When wurtzite AlN with Ca on 12.5% of the cation sites and Ge on 12.5% of the cation sites (stress-free, one quasi-random Al36Ca6Ge6N48 cell, single domain) is calculated with LDA (remark: not checked against measurements), the elastic constant C11 is 318 GPa, the elastic constant C12 is 136 GPa, the elastic constant C13 is 110 GPa, the elastic constant C33 is 303 GPa and the elastic constant C44 is 91 GPa.
We ran LDA on Pca2₁ ZrO2 with Y on 6.25% and Nb on 6.25% of the cation sites ((001) film, 0% biaxial strain, Zr28Y2Nb2O64 SQS cell, single domain, axis 1 = long axis, axis 3 ∥ P (fluorite reference)) (remark: not checked against measurements) and found that its elastic constant C11 is 390 GPa, its elastic constant C22 is 386 GPa, its elastic constant C33 is 365 GPa, its elastic constant C23 is 131 GPa, its elastic constant C13 is 126 GPa and its elastic constant C12 is 161 GPa.
We ran PBEsol on wurtzite AlN co-doped with Mg (4.17% of cation sites) and Sn (4.17% of cation sites) (fully relaxed, single Al44Mg2Sn2N48 SQS, single domain) (remark: not checked against measurements) and found that its elastic constant C11 is 360 GPa, its elastic constant C12 is 132 GPa, its elastic constant C13 is 105 GPa, its elastic constant C33 is 336 GPa and its elastic constant C44 is 105 GPa.
We ran HSE06 on Pca2₁ Hf0.5Zr0.5O2 with Ca on 6.25% and Nb on 12.5% of the cation sites (mechanically free, single Hf13Zr13Nb4Ca2O64 SQS, monodomain, long axis as 1, polarization as 3, sign of P taken from the fluorite reference) (remark: not checked against measurements) and found that its elastic constant C11 is 306 GPa, its elastic constant C22 is 379 GPa, its elastic constant C33 is 369 GPa, its elastic constant C23 is 122 GPa, its elastic constant C13 is 84 GPa and its elastic constant C12 is 114 GPa.